DFT results

According to HSE06@PBE, GeSiO4 (P2) has a calculated lowest direct bandgap of 6.345 eV. At the HSE06@PBE level, a freestanding sheet of Al4TeSeS2 shows a calculated lowest direct bandgap of 2.300 eV. At the PBE0@PBE level, Zr2Pb4Sb2O13 (Imm2) (-3.6% strain applied along the [100] axis) shows a calculated lowest direct bandgap of 4.089 eV. At the GW (G0W0@LDA) level, rock-salt barium selenide (Fm-3m) (at 2 gigapascals) shows a calculated lowest direct bandgap of 2.945 eV. Experimentally, BaSe (NaCl type, Fm-3m) at ambient pressure has a smallest direct gap of 3.66 eV (single crystal, 2 K, direct gap at X point).